Q: What does MACE-MPA-0 (machine-learned potential) give for HgRu2P in No. 63 (remark: doubtful: it relaxed to a cell whose proportions differ from the given one's by over 8%)?
A: The average volume per atom is 16 Å^3/atom.

Task: estimate the r²SCAN+rVV10 result for InGaAl4Se6 in No. 8.
Answer: calculated minimum vertical band gap 2.123 eV

Task: estimate the HSE result for LiTiIrSn in No. 216 (using the LiHfIrSn cell parameters).
Answer: calculated band-gap energy 1.7 eV

Task: estimate the HSE result for Pd2CuSn in No. 225 (at p = 4 GPa) (remark: doubtful: it includes the strain energy of another functional's geometry).
Answer: H − H(P4/mmm) -46.78 meV/atom

Q: What does MACE-MPA-0 (machine-learned potential) give for IrAlO4 in No. 109 (uniaxially strained by +1% along [110])?
A: The strain energy is 0.327 meV/atom and the stress along the uniaxial loading direction (positive for tension) is 1.059 GPa.

Task: estimate the PET-OMat-S (machine-learned potential) result for YIr2Ge2 in No. 129 (remark: without LO-TO splitting).
Answer: highest-frequency Γ mode without LO–TO splitting 289 cm^-1

Q: What does LDA give for RuPtP in No. 216?
A: The E_form is -0.5 eV per atom.

Task: estimate the r²SCAN result for Ba4Pt in No. 221.
Answer: K_0 18 GPa

Task: estimate the GGA-PBEsol result for SnSi3O8 in No. 5 (biaxial ε_∥ = +4.5%, (001) plane) (remark: doubtful: the cells may differ in a second way, such as a distortion that only some of them made, so their differences needn't come from the stated change).
Answer: hole eff. mass (directional harmonic avg.) 3.680 mₑ and strain energy 2.371 meV/atom

Task: estimate the LDA result for TiSi3C4 in Amm2 (remark: doubtful).
Answer: conduction-band effective mass 0.53 mₑ

Q: What does r²SCAN give for Pb2ZnS2Se in No. 36?
A: The calculated band-gap energy is 1.2 eV.

Q: What does GGA-PBEsol give for MoZn6 in No. 225?
A: The average volume per atom is 16 Å^3/atom.

Q: What does GAM give for ScIn3AlN5 in No. 44?
A: The hole eff. mass (directional harmonic avg.) is 0.769 mₑ.

Task: estimate the GGA-PBEsol result for CdAg3 in P63/mmc (+0.75% biaxial strain in the (0001) plane).
Answer: average DOS within approximately ±0.2 eV of the Fermi level 0.252 states/eV per atom, strain energy 0.711 meV/atom and mean in-plane normal stress in the tension-positive convention 1.082 GPa

Task: estimate the r²SCAN result for PdAgGa2 in P4/mmm (on the lattice of PdCuGa2).
Answer: mean distance to the closest neighbouring atom 2.616 Å and mean Ag-site bond distance (CN = 14) 2.829 Å

Q: What does r²SCAN+rVV10 give for NbWHf2Te8 in No. 25?
A: The mass per unit volume is 8.002 g/cm³, the mean distance to the closest neighbouring atom is 2.815 Å, the a-axis length is 3.771 Å, the b-axis length is 13.95 Å, the lattice parameter c is 6.526 Å and the mean Hf-site bond distance (CN = 8) is 3.090 Å.

Q: What does r²SCAN give for ScInAlN3 in P3m1 (+1.2% uniaxial strain along [0001])?
A: The conduction-band effective mass is 0.29 mₑ.

Task: estimate the GGA-PBEsol result for Ba2CaRu3O9 in No. 166 (using the Ba2SrRu3O9 cell parameters).
Answer: average DOS within approximately ±0.4 eV of the Fermi level 0.591 states/eV per atom

Q: What does r²SCAN give for In2Ga2AsSb3 in No. 166 (uniaxially strained by -2.25% along [0001]) (remark: doubtful)?
A: The average DOS within approximately ±0.2 eV of the Fermi level is 0.565 states/eV per atom.

Q: What does HSE give for Cd3HgSe4 in R3m?
A: The elastic modulus C13 is 34.35 GPa, the elastic modulus C33 is 81.91 GPa, the elastic modulus C44 is 14.33 GPa, the ν_VRH is 0.352, the polycrystalline longitudinal elastic wave velocity v_l is 3.452 km s⁻¹ and the isotropic aggregate V_S is 1.649 km s⁻¹.

Task: estimate the r²SCAN result for Ir7Pd2 in No. 189 (using the Ni7Pd2 cell parameters).
Answer: K_0 802 GPa

Task: estimate the PBE0 result for CdFeC2O6 in No. 148 ((10-11)-layered antiferromagnetic order).
Answer: maximum local spin moment 3.601 μB

Q: What does GGA-PBEsol give for CaBiTe2Br in C2/m?
A: The calculated band-gap energy is 1.2 eV.

Q: What does r²SCAN give for MgCuZn2Se4 in I-42m (+1% uniaxial strain along [100])?
A: The lattice parameter c is 11.51 Å, the mass per unit volume is 4.819 g/cm³, the mean distance to the closest neighbouring atom is 2.431 Å, the shortest Cu–X distance (X in the first shell) is 2.398 Å, the longest center-to-vertex distance in the Cu coordination polyhedron is 2.398 Å and the average lateral strain is -0.439 %.

Task: estimate the HSE result for Co7Ag in No. 225 (using the Rh7Ag cell parameters).
Answer: average DOS within approximately ±0.2 eV of the Fermi level 0.258 states/eV per atom, near-E_F spin polarization -4.55 % and maximum local spin moment 2.244 μB

Task: estimate the r²SCAN result for TaNbSe8 in P422.
Answer: average volume per atom 23 Å^3/atom

Q: What does r²SCAN give for ZrTiO4 in No. 47 (uniaxially strained by -2.4% along [010])?
A: The a-axis length is 3.155 Å, the b-axis length is 6.528 Å, the lattice parameter c is 6.713 Å, the mass per unit volume is 4.878 g/cm³, the mean distance to the closest neighbouring atom is 1.998 Å and the shortest O–X distance (X in the first shell) is 1.918 Å.
Experiment gives unstrained ZrTiO4 (orthorhombic, Pbcn) a density of 5.06 g/cm³.

Task: estimate the vdW-DF-C09 result for CoNiCu5 in No. 8.
Answer: average DOS within approximately ±0.2 eV of the Fermi level 0.772 states/eV per atom, near-E_F spin polarization -39.17 % and maximum local spin moment 1.374 μB

Q: What does r²SCAN give for La3IrNi2Pb3 in No. 189 ((0001) plane strained biaxially by -2.25%, remaining dimensions unchanged)?
A: The mean distance to the closest neighbouring atom is 2.893 Å, the shortest Ir–X distance (X in the first shell) is 2.859 Å and the longest center-to-vertex distance in the Ir coordination polyhedron is 3.061 Å.

Task: estimate the HSE result for Cu4Zn2SiGeS8 in C2 (+3% uniaxial strain along [010]).
Answer: calculated minimum vertical band gap 2.330 eV

Task: estimate the GGA-PBEsol result for In4NP2As in No. 5.
Answer: E_form -0.1 eV per atom

Task: estimate the SCAN+rVV10 result for Sc2MnFeIr2Al2 in No. 115.
Answer: magnetization M 0.4 Bohr magnetons per atom